Computed values

rev-vdW-DF2//r2SCAN+rVV10 predicts that the reaction Sn* + 4 F* + 4 Htfac(g) → Sn vacancy + Sn(tfac)4(g) + 4 HF(g) (tfac = trifluoroacetylacetonate) at a top Sn atom (originally bonded to 6 F) on SnF4(001) facet (1.65 nm² cell) (remark: r2SCAN+rVV10 missed its lab check on which materials etch) has an energy of the overall reaction per atom removed of 3.52 eV.